Simulation summary

Formula; System; Theory; Remark; Result
an O vacancy with added H near the interface of amorphous La2O3 on amorphous SiO2; 1.8 Å into the amorphous La2O3 from interface 1; HISS; "one site in one model; a metastable level in HSE06; the glass itself may hold the carrier; the passivant doesn't stay bonded at the defect; a nearby site is lower; a lower state of another sort isn't counted; includes a wider rearrangement of the stack; an unsure charge correction; the same calculation in HSE06 missed its lab check"; thermodynamic charge-state transition energy (+3/+2) measured from the valence band top of amorphous La2O3 4.95 eV
interstitial H near the interface of amorphous La2O3 on amorphous HfO2; 1.2 Å into the amorphous La2O3 from interface 1, bonded to 1 O at charge +1, bonded to 3 La at charge -1; HSE; "one site in one model; a metastable level; includes a wider rearrangement of the stack; the H stays a proton, with its electrons on the stack's own atoms; not converged with the cell's size; this method missed its lab check"; "thermodynamic charge-state transition energy (+1/0) measured from the valence band top of amorphous La2O3 4.11 eV; thermodynamic transition level (+1/0), energy below the conduction band minimum of amorphous La2O3 0.62 eV; thermodynamic charge-state transition energy (+1/0) measured from the valence band top of amorphous HfO2 4.80 eV; thermodynamic transition level (+1/0), energy below the conduction band minimum of amorphous HfO2 0.76 eV; thermodynamic charge-state transition energy (0/-1) measured from the valence band top of amorphous La2O3 1.92 eV; thermodynamic transition level (0/-1), energy below the conduction band minimum of amorphous La2O3 2.80 eV"